PET-MAD-S 1.6+D3(BJ) (machine-learned potential) gives Li2Co3NbO8 (R-3m) (-3% uniaxial strain along [1-100]) an E_strain of 5.200 meV atom⁻¹ and a uniaxial stress (tension positive) of -5.823 GPa. CHGNet 0.3.0 (machine-learned potential) gives TaNb3Co8 (R3m) (+3% biaxial strain in the (0001) plane) an E_strain of 15.37 meV atom⁻¹ and an average in-plane stress (tensile positive) of 6.266 GPa. LDA predicts that Cd2ZnS2Se (Imm2) (-1.6% biaxial strain in the (010) plane) has an E_strain of 3.919 meV atom⁻¹ and an average in-plane stress (tensile positive) of -1.673 GPa. SevenNet-l3i5 (machine-learned potential) gives AlNTi3 (Pm-3m) (+1% uniaxial deformation along [110]) an E_strain of 0.750 meV atom⁻¹ and a uniaxial stress (tension positive) of 1.691 GPa. MACE-MPA-0 (machine-learned potential) predicts that CoOSZn (P3m1) ((0001) plane strained biaxially by +1.2%) has an E_strain of 1.389 meV atom⁻¹ and an average in-plane stress (tensile positive) of 1.140 GPa. PET-OMAD-S (machine-learned potential) gives a sheet of S4WZr (uniaxially strained in-plane by -1%, normal to a shortest lattice vector) an E_strain of 0.814 meV atom⁻¹ and a uniaxial stress (tension positive) of -0.819 N/m. CHGNet 0.3.0 (machine-learned potential) gives cubic double perovskite Ba2MgO6W ((001) plane strained biaxially by -1.6%) an E_strain of 3.447 meV atom⁻¹ and an average in-plane stress (tensile positive) of -2.719 GPa. PBEsol gives TiSn3S8 (R-3m) (+1% uniaxial strain along [1-100]) an E_strain of 0.362 meV atom⁻¹ and a uniaxial stress (tension positive) of 0.615 GPa. EAM (force field) predicts that Au2CoCuPd2 (Pm) ((001) biaxial strain, ε_∥ = +2%, ε_⊥ = 0) has an E_strain of 13.16 meV atom⁻¹ and an average in-plane stress (tensile positive) of 6.872 GPa. MEAM (force field) predicts that FePt3 (P4/mmm) (+2.25% biaxial strain in the (001) plane) has an E_strain of 8.840 meV atom⁻¹ and an average in-plane stress (tensile positive) of 4.098 GPa. PET-OMAD-S (machine-learned potential) predicts that rhombohedral perovskite KNbO3 ((0001) biaxial strain, ε_∥ = +1.6%, ε_⊥ = 0) has an E_strain of 6.055 meV atom⁻¹ and an average in-plane stress (tensile positive) of 4.420 GPa. PET-MAD-S 1.6 (machine-learned potential) gives MoNTa (P4/nmm) (+0.8% uniaxial deformation along [100]) an E_strain of 0.768 meV atom⁻¹ and a uniaxial stress (tension positive) of 2.548 GPa.